{"formula": "Tl2MnGeCl6", "sg": "R-3", "case": "neutral Cl interstitial, 30-atom cell, from the pure elements", "xc": "r2SCAN+rVV10", "remark": "not the ground state; doubtful: it includes the strain energy of another functional's geometry", "formation energy [eV]": -0.04}
{"formula": "Ta₃HfN₆", "sg": "#11", "case": "neutral nitrogen vacancy (site 5 of 6), 40-atom cell, from the pure elements", "xc": "r2SCAN+SOC", "remark": "doubtful: it includes the strain energy of another functional's geometry", "formation energy [eV]": 2.92}
{"formula": "InY₄Se₃", "sg": "#139", "case": "neutral hydrogen at an interstitial site, 32-atom cell, from the pure elements", "xc": "r2SCAN+D3(BJ)", "formation energy [eV]": 0.19}
{"formula": "AlGa₃As₂Sb₂", "sg": "#6", "case": "neutral antisite aluminum on the antimony sublattice (next to 4 Ga), 32-atom cell, from the pure elements", "xc": "HSE06 hybrid DFT", "remark": "doubtful: it includes the strain energy of another functional's geometry", "formation energy [eV]": 2.03}